Simulation summary

We ran r2SCAN shifted to the HSE06 gap on Ho<sub>2</sub>Au<sub>5</sub>F<sub>21</sub> (#2) and found that its refractive index at long wavelengths is 1.67, its electronic permittivity is 2.79, its refractive index at 589 nm is 1.69, its birefringence at long wavelengths is 0.073, its birefringence at 589 nm is 0.079 and its Abbe number is 37.